Task: estimate the PBEsol ΔSCF on r2SCAN+rVV10 geometries result for a surface Ru atom (bonded to O and 9 Ru, and to Br of the adsorbate; 1.1 Å below the adsorbate-free surface's top heavy atom; one of 3 alike) beside adsorbed atomic Br on Ru(0001)-(2×2) with 0.25 ML of O in hcp sites (coverage 0.99 × 10¹⁴ cm⁻²).
Answer: core-level Ru 3d5/2 binding energy (from the Fermi level, calibrated to one measured line) 280.18 eV and core-level Ru 3d5/2 binding-energy shift (relative to the substrate's own line) 0.19 eV